First-principles data

Formula	Symmetry	Case	Theory	Remark	Result
thallium(I) orthovanadate	#217	-	LDA	-	density 8.60 g/cc; energy relative to competing phases 64 meV atom⁻¹
K2NiO2	#139	-	r2SCAN	-	net magnetization 0.00 Bohr magnetons per atom
Ag2Mg7SnTe10	#3	(201)-oriented surface	r²SCAN+rVV10	may be polar	specific surface energy 0.51 J/m²
Ho2Pt	#62	(112)-oriented surface	PBEsol	-	specific surface energy 1.27 J/m²